Calculated properties

crystal & space group & case & theory & remark & result \\
\hline
Cu3Mo2O8(OH)2 & P-1 & at 300 kelvin & r2SCAN & - & a-axis lattice thermal conductivity 2.2 W/m-K; b-direction phonon thermal conductivity kph 2.2 W/m-K; κL along c 2.8 W/m-K \\
TmNiSb & F-43m & - & HSE06 & - & electronic dielectric constant 15.0; optical refractive index 3.87; optical anisotropy Δn 0.000; reflectance in the transparent region below the gap 0.347; high-frequency polarizability α∞ 12.0 Å³ per formula unit \\
Y2Cu2In & P4/mbm & - & r2SCAN & - & plasma frequency along the a axis 3.3 eV; plasma frequency ωp along c 5.0 eV \\
Ba3Sr2Si2N6 & C2/c & - & r2SCAN with spin–orbit coupling & - & Seebeck coefficient S (undoped, DOS scattering, 900 K) -899 μV/K \\
AgRhS2 & R-3m & - & r2SCAN with spin–orbit coupling & The undoped crystal's own electrons and holes change the coefficient by 10 μV/K or more up to 10¹⁸ per cm³ at 600 K and up to 10¹⁹ at 900 K, and the second set's often at heavier doping and lower temperature too. Those values, of which some even have their sign reversed, hang on the gap, and on giving electrons and holes the same relaxation time. r2SCAN usually makes a gap too narrow. HSE06 gives these bands a gap of 1.64 eV & ni at 600 K 4.5e+16 cm^-3; ni at 900 K 1.6e+18 cm^-3 \\
Hf2Rh & Fd-3m & - & r2SCAN & has imaginary modes & lowest phonon frequency ω_min (imaginary shown as negative) -22 1/cm; highest lattice vibrational frequency 167 1/cm \\
Fe3Al2Si3O12 & Cc & - & r2SCAN+U & - & rms vibrational amplitude of Si in the a direction at 298 K 0.055 Å; root mean square displacement (RMSD) of Si along the crystallographic b axis at 298 K 0.055 Å; rms displacement of Si along c at 298 K 0.055 Å; rms vibrational amplitude of O in the a direction at 298 K 0.071 Å; root mean square displacement (RMSD) of O along the crystallographic b axis at 298 K 0.071 Å; rms displacement of O along c at 298 K 0.071 Å \\
ZrCuSn2 & P4/nmm & - & PBEsol with spin–orbit coupling & - & ωp 4.2 eV; RMS Fermi speed 0.51 ×10⁶ m/s; N_↑(EF) + N_↓(EF) 0.51 per eV per atom; electron–phonon coupling constant λ 0.46; transport electron-phonon coupling constant 0.46; phonon energy at 50% of the integrated transport EPC strength λtr 13 meV \\
BeCN2 & Cm & - & r2SCAN+rVV10 and r2SCAN & - & Raman shift of the strongest line 948 1/cm; percentage of the total Raman spectral area in the strongest line 25; scattering efficiency per unit path length and solid angle of the strongest Raman peak 97 ×10⁻⁹ per cm per sr; total Raman scattering efficiency S 390 ×10⁻⁹ per cm per sr; average ion-clamped dielectric constant 4.09 \\
Bi2O2S & P-3m1 & - & r2SCAN with spin–orbit coupling & - & S_undoped(900 K) -344 μV/K \\
Na3Mg2P5O16 & P2/c & at 300 kelvin & r2SCAN & - & a-axis lattice thermal conductivity 1.6 W/m-K; b-direction phonon thermal conductivity kph 1.6 W/m-K; κL along c 1.7 W/m-K \\
CdAs2 & I4_122 & - & r2SCAN & - & temperature derivative of the valence band maximum energy at 300 K without thermal expansion 0.26 meV/K; VBM ZPR (fixed lattice) 19 meV; valence band edge shift at 300 K (fixed lattice) 85 meV \\